{"formula": "w-AlN", "case": "interstitial carbon (C_i), charge 0, spin 1, about Cs symmetry", "xc": "r²SCAN on HSE06 geometries", "remark": "the ground state is unsure", "N↑ − N↓ summed over all Al atoms [electrons]": 0.30, "N↑ − N↓ summed over all C atoms [electrons]": 0.80, "N↑ − N↓ summed over all N atoms [electrons]": 0.90}
{"formula": "alpha-Al2O3", "sg": "R-3c, #167", "case": "interstitial copper (Cu_i), charge 0, spin 1/2, about C1 symmetry", "xc": "r²SCAN on HSE06 geometries", "remark": "this charge is never the stable one", "N↑ − N↓ summed over all Al atoms [electrons]": 0.29, "N↑ − N↓ summed over all Cu atoms [electrons]": 0.23, "N↑ − N↓ summed over all O atoms [electrons]": 0.48}
{"formula": "monoclinic ZrO2", "sg": "P21/c", "case": "Al on Zr's site, charge +1, spin 1, about C1 symmetry", "xc": "r²SCAN on HSE06 geometries", "remark": "a lower, rearranged state exists", "N↑ − N↓ summed over all Al atoms [electrons]": -0.01, "N↑ − N↓ summed over all O atoms [electrons]": 2.08, "N↑ − N↓ summed over all Zr atoms [electrons]": -0.07}
{"formula": "cubic C", "sg": "Fd-3m, #227", "case": "aluminum substitutional (AlC), charge +1, spin 1, about C3v symmetry", "xc": "r²SCAN on HSE06 geometries", "remark": "probably depends on the cell's size", "N↑ − N↓ summed over all Al atoms [electrons]": 0.09, "N↑ − N↓ summed over all C atoms [electrons]": 1.91}
{"formula": "beta-Si3N4", "case": "oxygen–aluminum defect pair (O_i–Al_Si), charge +1, spin 1, about C1 symmetry", "xc": "hybrid DFT (HSE06)", "N↑ − N↓ summed over all Al atoms [electrons]": -0.01, "N↑ − N↓ summed over all N atoms [electrons]": 1.59, "N↑ − N↓ summed over all O atoms [electrons]": 0.41, "N↑ − N↓ summed over all Si atoms [electrons]": 0.01}
{"formula": "diamond cubic Si", "sg": "Fd-3m", "case": "Al on Si's site next to interstitial C, charge 0, spin 1/2, about C2v symmetry", "xc": "DD-PBE0 on HSE06 geometries", "N↑ − N↓ summed over all Al atoms [electrons]": 0.01, "N↑ − N↓ summed over all C atoms [electrons]": 0.52, "N↑ − N↓ summed over all Si atoms [electrons]": 0.47}
{"formula": "anatase TiO2", "sg": "I41/amd, #141", "case": "substitutional aluminum on the titanium site (AlTi), charge 0, spin 1/2, about Cs symmetry", "xc": "hybrid DFT (HSE06)", "remark": "a lower, rearranged state exists", "N↑ − N↓ summed over all Al atoms [electrons]": -0.01, "N↑ − N↓ summed over all O atoms [electrons]": 1.05, "N↑ − N↓ summed over all Ti atoms [electrons]": -0.04}
{"formula": "monoclinic HfO2", "case": "nitrogen–aluminum defect pair (NO–AlHf), charge -1, spin 1/2, on the O site with 3 Hf at a mean 2.08 Å, about C1 symmetry", "xc": "hybrid DFT (HSE06)", "remark": "this charge is never the stable one", "N↑ − N↓ summed over all Al atoms [electrons]": 0.00, "N↑ − N↓ summed over all Hf atoms [electrons]": 0.00, "N↑ − N↓ summed over all N atoms [electrons]": 0.88, "N↑ − N↓ summed over all O atoms [electrons]": 0.13}
{"formula": "wurtzite GaN", "sg": "P63mc", "case": "Al on Ga's site next to a vacancy of Ga, charge -2, spin 1/2, about C1 symmetry", "xc": "PBEsol on HSE06 geometries", "N↑ − N↓ summed over all Al atoms [electrons]": 0.00, "N↑ − N↓ summed over all Ga atoms [electrons]": 0.01, "N↑ − N↓ summed over all N atoms [electrons]": 0.99}
{"formula": "monoclinic InGaZnO4", "sg": "P2/m, #10", "case": "nitrogen–aluminum defect pair (NO–AlZn), Ga and Zn ordered in rows, charge +1, spin 1/2, on the O site with 2 Ga and 2 Zn at a mean 2.03 Å, about Cs symmetry", "xc": "r²SCAN on HSE06 geometries", "N↑ − N↓ summed over all Al atoms [electrons]": -0.01, "N↑ − N↓ summed over all Ga atoms [electrons]": -0.02, "N↑ − N↓ summed over all In atoms [electrons]": 0.00, "N↑ − N↓ summed over all N atoms [electrons]": 0.82, "N↑ − N↓ summed over all O atoms [electrons]": 0.19, "N↑ − N↓ summed over all Zn atoms [electrons]": 0.02}
{"formula": "α-quartz SiO2", "sg": "P3221", "case": "Al on Si's site next to interstitial F, charge +1, spin 1/2, about C1 symmetry", "xc": "hybrid DFT (HSE06)", "remark": "a lower, rearranged state exists; HSE06, which gave the structure, may spread the hole too far", "N↑ − N↓ summed over all Al atoms [electrons]": -0.01, "N↑ − N↓ summed over all F atoms [electrons]": 0.00, "N↑ − N↓ summed over all O atoms [electrons]": 1.03, "N↑ − N↓ summed over all Si atoms [electrons]": -0.02}
{"formula": "4H-SiC", "sg": "P63mc", "case": "Al on Si's site, 4H polytype, charge 0, spin 1/2, on the hexagonal site of Si, about C1 symmetry", "xc": "hybrid DFT (HSE06)", "remark": "the cell is far too small for this state; sensitive to the k-mesh", "N↑ − N↓ summed over all Al atoms [electrons]": 0.01, "N↑ − N↓ summed over all C atoms [electrons]": 0.97, "N↑ − N↓ summed over all Si atoms [electrons]": 0.02}